Computed values

[r2SCAN] Sc3HfPd4 (#166): imaginary part of the dielectric constant due to interband transitions at 3 eV = 4.3, imaginary part of the dielectric constant due to interband transitions at 5 eV = 14
[r2SCAN] BaPdIn3 (Cmcm): imaginary part of the dielectric constant due to interband transitions at 0.5 eV = 68, imaginary part of the dielectric constant due to interband transitions at 0.75 eV = 51, imaginary part of the dielectric constant due to interband transitions at 1 eV = 39, imaginary part of the dielectric constant due to interband transitions at 1.25 eV = 29, imaginary part of the dielectric constant due to interband transitions at 1.5 eV = 21, imaginary part of the dielectric constant due to interband transitions at 2 eV = 13
[r2SCAN] Ca5Au5Zn2 (#12): imaginary part of the dielectric constant due to interband transitions at 0.5 eV = 80, imaginary part of the dielectric constant due to interband transitions at 0.75 eV = 52, imaginary part of the dielectric constant due to interband transitions at 1 eV = 35, imaginary part of the dielectric constant due to interband transitions at 1.25 eV = 25, imaginary part of the dielectric constant due to interband transitions at 1.5 eV = 15, imaginary part of the dielectric constant due to interband transitions at 2 eV = 8.3
[r2SCAN] Mg3Pt3CuZn2 (#189): imaginary part of the dielectric constant due to interband transitions at 3 eV = 10, imaginary part of the dielectric constant due to interband transitions at 5 eV = 6.3
[r2SCAN] CaReN2 (#123): imaginary part of the dielectric constant due to interband transitions at 3 eV = 8.9, imaginary part of the dielectric constant due to interband transitions at 5 eV = 2.9
[r²SCAN+rVV10] Ag2InBi2 (#11): imaginary part of the dielectric constant due to interband transitions at 3 eV = 8.9, imaginary part of the dielectric constant due to interband transitions at 5 eV = 3.8
[r2SCAN] Y3Pd5Cu2 (#127): imaginary part of the dielectric constant due to interband transitions at 3 eV = 9.3, imaginary part of the dielectric constant due to interband transitions at 5 eV = 7.0
[r2SCAN] CaSc2Cu4Si4 (Immm): imaginary part of the dielectric constant due to interband transitions at 0.5 eV = 25, imaginary part of the dielectric constant due to interband transitions at 0.75 eV = 19, imaginary part of the dielectric constant due to interband transitions at 1 eV = 15, imaginary part of the dielectric constant due to interband transitions at 1.25 eV = 14, imaginary part of the dielectric constant due to interband transitions at 1.5 eV = 16, imaginary part of the dielectric constant due to interband transitions at 2 eV = 18
[r2SCAN] Ni2RuRh2 (#164): imaginary part of the dielectric constant due to interband transitions at 0.5 eV = 184, imaginary part of the dielectric constant due to interband transitions at 0.75 eV = 119, imaginary part of the dielectric constant due to interband transitions at 1 eV = 91, imaginary part of the dielectric constant due to interband transitions at 1.25 eV = 74, imaginary part of the dielectric constant due to interband transitions at 1.5 eV = 54, imaginary part of the dielectric constant due to interband transitions at 2 eV = 30
[r2SCAN] Nb2NiPd (#123): imaginary part of the dielectric constant due to interband transitions at 0.5 eV = 54, imaginary part of the dielectric constant due to interband transitions at 0.75 eV = 62, imaginary part of the dielectric constant due to interband transitions at 1 eV = 53, imaginary part of the dielectric constant due to interband transitions at 1.25 eV = 43, imaginary part of the dielectric constant due to interband transitions at 1.5 eV = 33, imaginary part of the dielectric constant due to interband transitions at 2 eV = 20
[r2SCAN] ScNi5P2 (#71): imaginary part of the dielectric constant due to interband transitions at 0.5 eV = 64, imaginary part of the dielectric constant due to interband transitions at 0.75 eV = 45, imaginary part of the dielectric constant due to interband transitions at 1 eV = 34, imaginary part of the dielectric constant due to interband transitions at 1.25 eV = 30, imaginary part of the dielectric constant due to interband transitions at 1.5 eV = 24, imaginary part of the dielectric constant due to interband transitions at 2 eV = 15
[r²SCAN+rVV10] Sr2RhAs2 (#12): imaginary part of the dielectric constant due to interband transitions at 3 eV = 7.1, imaginary part of the dielectric constant due to interband transitions at 5 eV = 6.4
[r2SCAN] Hf2AuC (Cmcm): imaginary part of the dielectric constant due to interband transitions at 0.5 eV = 39, imaginary part of the dielectric constant due to interband transitions at 0.75 eV = 46, imaginary part of the dielectric constant due to interband transitions at 1 eV = 29, imaginary part of the dielectric constant due to interband transitions at 1.25 eV = 20, imaginary part of the dielectric constant due to interband transitions at 1.5 eV = 15, imaginary part of the dielectric constant due to interband transitions at 2 eV = 15
[r²SCAN+U] double perovskite Ba2MnReO6: imaginary part of the dielectric constant due to interband transitions at 0.5 eV = 1.6, imaginary part of the dielectric constant due to interband transitions at 0.75 eV = 0.26, imaginary part of the dielectric constant due to interband transitions at 1 eV = 0.04, imaginary part of the dielectric constant due to interband transitions at 1.25 eV = 0.00, imaginary part of the dielectric constant due to interband transitions at 1.5 eV = 0.00, imaginary part of the dielectric constant due to interband transitions at 2 eV = 0.44
[r2SCAN] RhPd6Au (#123): imaginary part of the dielectric constant due to interband transitions at 3 eV = 10, imaginary part of the dielectric constant due to interband transitions at 5 eV = 4.7
[r2SCAN] Ti2CBi (#194): imaginary part of the dielectric constant due to interband transitions at 3 eV = 14, imaginary part of the dielectric constant due to interband transitions at 5 eV = 14
[r2SCAN] Y2CuSe (#63): imaginary part of the dielectric constant due to interband transitions at 3 eV = 5.3, imaginary part of the dielectric constant due to interband transitions at 5 eV = 6.7
[r2SCAN] Co2ZnGa (#123): imaginary part of the dielectric constant due to interband transitions at 3 eV = 11, imaginary part of the dielectric constant due to interband transitions at 5 eV = 11
[r2SCAN] ordered Mg0.75Hg0.25 (#194): imaginary part of the dielectric constant due to interband transitions at 0.5 eV = 25, imaginary part of the dielectric constant due to interband transitions at 0.75 eV = 10, imaginary part of the dielectric constant due to interband transitions at 1 eV = 18, imaginary part of the dielectric constant due to interband transitions at 1.25 eV = 37, imaginary part of the dielectric constant due to interband transitions at 1.5 eV = 76, imaginary part of the dielectric constant due to interband transitions at 2 eV = 41
[r2SCAN] MgIr4Si6 (#121): imaginary part of the dielectric constant due to interband transitions at 3 eV = 8.3, imaginary part of the dielectric constant due to interband transitions at 5 eV = 13
[r2SCAN] Sc2Fe3Ru (#166): imaginary part of the dielectric constant due to interband transitions at 0.5 eV = 57, imaginary part of the dielectric constant due to interband transitions at 0.75 eV = 46, imaginary part of the dielectric constant due to interband transitions at 1 eV = 38, imaginary part of the dielectric constant due to interband transitions at 1.25 eV = 36, imaginary part of the dielectric constant due to interband transitions at 1.5 eV = 36, imaginary part of the dielectric constant due to interband transitions at 2 eV = 23
[r2SCAN] CaCuZnSi2 (#119): imaginary part of the dielectric constant due to interband transitions at 0.5 eV = 8.3, imaginary part of the dielectric constant due to interband transitions at 0.75 eV = 7.8, imaginary part of the dielectric constant due to interband transitions at 1 eV = 10, imaginary part of the dielectric constant due to interband transitions at 1.25 eV = 9.3, imaginary part of the dielectric constant due to interband transitions at 1.5 eV = 13, imaginary part of the dielectric constant due to interband transitions at 2 eV = 15
[r2SCAN] Sc5Zr4Ag (#123): imaginary part of the dielectric constant due to interband transitions at 3 eV = 12, imaginary part of the dielectric constant due to interband transitions at 5 eV = 5.2
[r2SCAN] MoNiSi (#62): imaginary part of the dielectric constant due to interband transitions at 3 eV = 15, imaginary part of the dielectric constant due to interband transitions at 5 eV = 11
[r2SCAN] Mg4Ga5Al2 (#10): imaginary part of the dielectric constant due to interband transitions at 3 eV = 10, imaginary part of the dielectric constant due to interband transitions at 5 eV = 2.1
[r2SCAN] Hf2ZrCu (#123): imaginary part of the dielectric constant due to interband transitions at 0.5 eV = 83, imaginary part of the dielectric constant due to interband transitions at 0.75 eV = 55, imaginary part of the dielectric constant due to interband transitions at 1 eV = 50, imaginary part of the dielectric constant due to interband transitions at 1.25 eV = 39, imaginary part of the dielectric constant due to interband transitions at 1.5 eV = 31, imaginary part of the dielectric constant due to interband transitions at 2 eV = 22
[r2SCAN] BaYAu (#129): imaginary part of the dielectric constant due to interband transitions at 0.5 eV = 32, imaginary part of the dielectric constant due to interband transitions at 0.75 eV = 16, imaginary part of the dielectric constant due to interband transitions at 1 eV = 12, imaginary part of the dielectric constant due to interband transitions at 1.25 eV = 20, imaginary part of the dielectric constant due to interband transitions at 1.5 eV = 25, imaginary part of the dielectric constant due to interband transitions at 2 eV = 9.8
[r2SCAN] CaLaMgZn (#99): imaginary part of the dielectric constant due to interband transitions at 3 eV = 6.2, imaginary part of the dielectric constant due to interband transitions at 5 eV = 3.3
[r2SCAN] Rh2InSn2 (#59): imaginary part of the dielectric constant due to interband transitions at 0.5 eV = 43, imaginary part of the dielectric constant due to interband transitions at 0.75 eV = 34, imaginary part of the dielectric constant due to interband transitions at 1 eV = 29, imaginary part of the dielectric constant due to interband transitions at 1.25 eV = 27, imaginary part of the dielectric constant due to interband transitions at 1.5 eV = 25, imaginary part of the dielectric constant due to interband transitions at 2 eV = 16
[r2SCAN] AgAu7In2Sn2 (#139): imaginary part of the dielectric constant due to interband transitions at 3 eV = 5.8, imaginary part of the dielectric constant due to interband transitions at 5 eV = 3.8
[r2SCAN] TiV2B4 (Immm): imaginary part of the dielectric constant due to interband transitions at 0.5 eV = 70, imaginary part of the dielectric constant due to interband transitions at 0.75 eV = 52, imaginary part of the dielectric constant due to interband transitions at 1 eV = 41, imaginary part of the dielectric constant due to interband transitions at 1.25 eV = 31, imaginary part of the dielectric constant due to interband transitions at 1.5 eV = 30, imaginary part of the dielectric constant due to interband transitions at 2 eV = 21
[r2SCAN] Ta2Nb3Ru2 (#12): imaginary part of the dielectric constant due to interband transitions at 3 eV = 21, imaginary part of the dielectric constant due to interband transitions at 5 eV = 16